Calculated properties

Compound  Case  Functional  Remark  Result
amorphous SiO₂ with a surface OH density of 4.1 nm⁻²  etch step (*O)2SiF2 + Cl2(g) → (*O)SiClF2 + *OCl (Cl2 breaking the Si-O back bond; once the site has reacted with 1 HF), Si center, neighbors before reaction F (1.57 Å), F (1.58 Å), O (1.61 Å) and O (1.61 Å), scission of the 1.61 Å bond, 1.45 nm² cell  rev-vdW-DF2//r2SCAN+rVV10  not checked against measurements; one patch of a glass that a learned potential made; one site of one small amorphous model; the surface is metastable, as it has a lower form  adsorption energy before reaction (negative if bound) -0.34 eV; reaction energy (from the separated reactants to the product) 0.91 eV; reaction energy (from the separated reactants to the product, at the best site found) 0.71 eV
Si(001)-(2×1) with SB steps having rebonded edges and H passivation away from the reaction site  reaction SiH3Cl(g) → SiH2Cl* + H* (dissociative adsorption) at two neighbouring rebonded atoms at a step's foot (bare Si and bare Si), A = 4.73 nm² per surface cell  rev-vdW-DF2//r2SCAN+rVV10  not checked against measurements  adsorption energy before reaction (negative if bound) -0.37 eV; reaction energy (from the separated reactants to the product) -2.55 eV